Calculated properties

According to r2SCAN, the (Na<sub>Zn</sub> + Al<sub>Zn</sub>) complex in zinc-blende ZnS (charge 0) has a net atomic charge from Bader analysis for one S atom 1.4 Å from the center of the defect of -1.26 e, an average Bader charge of 2 S atoms 3.0 Å from the defect center of -1.17 e, an average Bader charge of 2 S atoms 3.2 Å from the defect center of -1.02 e, a net atomic charge from Bader analysis for one S atom 4.0 Å from the center of the defect of -1.17 e, a net atomic charge from Bader analysis for one S atom 4.3 Å from the center of the defect of -1.02 e and an average Bader charge of 2 Zn atoms 5.0 Å from the defect center of 0.94 e.

At the r2SCAN on r2SCAN+rVV10 geometries level, an S atom (bonded to 2 C, and to Co of the surface) of intact adsorbed thiophene on pristine Co(0001) (coverage 1.19 per nm²) (remark: at best metastable, as a reacted form is lower) shows a ground-state QTAIM charge of S of 0.09 e, a net Bader charge of the core-ionized sulfur atom, core-hole charge included of -0.10 e and an extra electrons in the adsorbate's Bader volumes with the core hole relative to the ground state (overestimate of charge transfer) of 0.84.